Computed values

r²SCAN+rVV10 run on adsorbed ClF3 on TMS-capped α-cristobalite SiO2(101), 2.4 O-TMS/nm² and 2.4 OH/nm², coverage 0.61 per nm², intact (remark: distant slab atoms move, so it may depend on the cell's size; one of several forms of this termination; at best metastable, as a reacted form is lower in r2SCAN+rVV10) finished: net Bader charge on the adsorbate = -0.10 e, vacuum level shift on adsorption = 0.17 eV
rev-vdW-DF2 run on activated complex for hydrogen diffusion into the (111) face of NiSi terminated by nickel and silicon, axes b < a < c, the most weakly bound atom of an adsorbed layer of 10.4 H atoms/nm² (8 per cell), with the others left on the surface, between its most stable site on the surface and that up to 2.15 Å deep finished: largest displacement of a host atom (in the cell, from all its H atoms together) = 1.36 Å, strain energy of the host lattice (in the cell, from all its H atoms together) = 1.21 eV
a mean-field microkinetic model on RPBE//rev-vdW-DF2 (worse than guessing on published processes) run on NbI5/Si2H6 thermal ALD of NbSi2 (NbI5 dosed first) on Si-terminated NbSi2(10-12), doses: 10 Pa for 2 s then 100 Pa for 10 s, with 5 s purges (remark: this model missed its lab check; some by-products' volatility is assumed; saturation is unsure, as dense layers rebuild the surface; etching; that may be false, as this functional puts deposition too far uphill; the amount may depend on the film's assumed reach) finished: net Nb growth per cycle (400 °C) = -5.0 atoms/nm², net Si growth per cycle (400 °C) = -10 atoms/nm²
ωB97M-V//ωB97X-D3(BJ) run on cleavage of the Rh(OAc)2–OAc bond in gas-phase Rh(OAc)3 (remark: not checked against measurements) finished: bond dissociation energy at 0 K = 3.01 eV
r2SCAN run on an extra Ga atom in porous organosilicate glass (SiCOH) with two methyl groups to three Si, charge +1, mean over cells' lowest sites (remark: this method missed its lab check; the glass is a bond-switching model) finished: distance from Ga to its nearest atom = 2.30 Å
ωB97M-V//ωB97X-D3(BJ) run on dissociative electron capture by gaseous IrO(OH) to give Ir(OH) + O⁻ (remark: not checked against measurements; unsure, as CCSD(T) disagrees; includes a large, rough spin-orbit shift) finished: thermochemical threshold energy at 0 K = 4.09 eV
HSE06 (partly with r²SCAN force constants) + T-matrix run on zinc(II) oxide, substitutional Au on the Zn site, charge -1, Au relaxed off the site (remark: not checked against measurements; the defect's scattering is probably a little low; a weak resonance can come from the cell's size) finished: resonant phonon-scattering frequency = 1.7 THz
r2SCAN run on orthorhombic Pd5Al3 (space group Pbam), r2SCAN structure, axes c < a < b finished: mean Fermi velocity = 5.27 ×10⁵ m/s
ωB97M-V//ωB97X-D3(BJ) run on gaseous CoCl(CO)3, name: tricarbonylchlorocobalt (remark: a ground state's spin is unsure) finished: electronic energy of the singlet relative to the triplet = 0.55 eV
LAK on r²SCAN geometries run on a-InZnO (In:Zn = 1:5), Zn atom (bonded to 4 O; 3.63 Å from the defect) at interstitial H (charge -1; as a hydroxyl; nearest metals Zn at 2.3 Å, Zn at 2.3 Å, Zn at 2.6 Å, Zn at 2.7 Å and Zn at 2.9 Å) (remark: such values missed their lab check; a learned potential made the glass; it may ionize in a larger cell; metals trap two of the electrons, and in HSE06 such forms are almost never as stable as charge +1) finished: quadrupole coupling C_Q of ⁶⁷Zn = 19.7 MHz
RPBE//rev-vdW-DF2 run on MoO2Cl2 on Zn-precovered Mo(110) (14.3 Zn/nm²), 1.12 nm² cell (remark: the same calculation in rev-vdW-DF2 missed its lab check on clean surfaces; it may split as it lands) finished: change in adsorption energy from the clean surface (positive if weaker) = 2.91 eV
r²SCAN + T-matrix and Boltzmann transport run on α-gallium(III) oxide, substitutional Zr on the Ga site, charge +1, no free-carrier scattering, 1e20 defects/cm³ (remark: this method missed its lab check on dopants that give free carriers; the defect's scattering is probably a little low) finished: lattice thermal conductivity at 300 K (perpendicular to c) = 14.9 W/(m K), lattice thermal conductivity at 300 K (along c) = 15.4 W/(m K)